Simulation summary

NiCuSn (space group I4/mmm, tetragonal) | DFT-LDA | B_0: 154 GPa
CaTi2Pt2 (space group I4/mmm, tetragonal) | HSE06 hybrid DFT | B_0: 124 GPa
Hf2Zr2C (space group P4/mmm, tetragonal) | DFT (PBEsol) | B_0: 142 GPa
RuRh2Ag (space group P4/mmm) | MACE-MPA-0 (machine-learned potential) | B_0: 184 GPa
Mn2FeSi (space group F-43m) | DFT (PBEsol) (remark: not the ground state; doubtful) | B_0: 256 GPa
Ga3AlPSb3 (space group Pmm2) | PET-OMAD-S (machine-learned potential) | B_0: 55 GPa
YScCS (space group R3m) | DFT (PBEsol) | B_0: 120 GPa
In3PAs2 (space group Imm2, orthorhombic) | PET-MAD-S 1.6 (machine-learned potential) | B_0: 59 GPa
LaGeAl3 (space group I4mm, tetragonal) | DFT (PBEsol) | B_0: 76 GPa
Nb2V3Ni (space group R-3m, rhombohedral) | PET-OMat-S (machine-learned potential) | B_0: 169 GPa
Ba2Ga3Si (space group P-6m2, hexagonal) | PET-OMAD-S (machine-learned potential) | B_0: 41 GPa
In2SSe2 (space group R-3m, rhombohedral) | rVV10 | B_0: 39 GPa
HfTi2Fe6Sn3 (space group Immm, orthorhombic) | PET-OMat-S (machine-learned potential) | B_0: 176 GPa
AgCd2AlS4 (space group I-42m, tetragonal) | DFT (PBEsol) | B_0: 67 GPa
GaAlBN3 (space group Imm2, orthorhombic) | DFT (PBEsol) | B_0: 237 GPa
CuZnHgBS4 (space group I-4) | DFT (PBEsol) | B_0: 92 GPa
TaNbSi2C4 (space group P3m1, trigonal) | DFT (PBEsol) | B_0: 205 GPa
Pb3Zn2Se2Te3 (space group Cm, monoclinic) | MACE-MPA-0 (machine-learned potential) | B_0: 17 GPa
Ti2Nb2SeS (space group Imma) | rVV10 | B_0: 68 GPa
Sr2Mg2CdAgSn4 (space group C222, orthorhombic) | DFT (PBEsol) | B_0: 47 GPa
Ba2AlO3Br (space group P4/nmm, tetragonal) | DFT (PBEsol) | B_0: 37 GPa
Y6Pt3AlGa2 (space group C2, monoclinic) | DFT (PBEsol) | B_0: 87 GPa
LaAu4Pd (space group F-43m, cubic) | HSE06 hybrid DFT | B_0: 120 GPa
VWIrNi (space group Pmmm, orthorhombic) | PET-OMat-S (machine-learned potential) | B_0: 259 GPa